First-principles data

Compound & Symmetry & Functional & Remark & Result \\
\hline
Mg3In3Sn2 & Pmmm, no. 47 & r2SCAN meta-GGA & - & interband ε2 (3 eV) 9.4; interband ε2 (5 eV) 1.5 \\
Hg2SiF5 & Cm, no. 8 & r2SCAN+rVV10 & - & interband ε2 (3 eV) 0.04; interband ε2 (5 eV) 0.49 \\
TlMnTiCl6 & Cc, no. 9 & r2SCAN+U+rVV10 shifted to the HSE06 gap & - & calculated onset above band gap 0.17 eV; onset of direct absorption at 10 per μm 4.62 eV; direct absorption at 589 nm 0.00 per μm; efficiency of an ideal solar cell 0.5 μm thick by direct absorption 4.9 % \\
ScZrB4 & P6/mmm, no. 191 & r2SCAN meta-GGA & metallic, and in good metals electrons carry most of the heat & bulk over shear modulus 0.98; longitudinal sound speed 10.3 km/s; transverse sound speed 6.75 km/s; mean sound speed 7.40 km/s; Debye temperature 1016 K; minimum lattice thermal conductivity 2.8 W/(m K) \\
Sr2CrO4Cl & Pbcm & r2SCAN+U shifted to the HSE06 gap & - & refractive index at long wavelengths 1.83; electronic permittivity 3.34; refractive index at 589 nm 1.87; birefringence at long wavelengths 0.034; birefringence at 589 nm 0.032; onset of direct absorption at 1 per μm 2.55 eV \\
Sc5MgZr4 & P4/mmm, no. 123 & r2SCAN meta-GGA & - & electrons per atom (filled shells, Sc 3d) 1.8; band centre from the Fermi level (filled shells, Sc 3d) -1.05 eV; electrons per atom (filled shells, Zr 4d) 3.3; band centre from the Fermi level (filled shells, Zr 4d) -1.11 eV \\
KCaAsI6 & P312 & r2SCAN+rVV10 & - & calculated least direct gap with spin-orbit coupling 2.44 eV \\
LaAgIn & P-62m, no. 189 & r2SCAN meta-GGA & - & nearest neighbours (Ag–In) 2.91 Å; nearest neighbours (La–Ag) 3.22 Å \\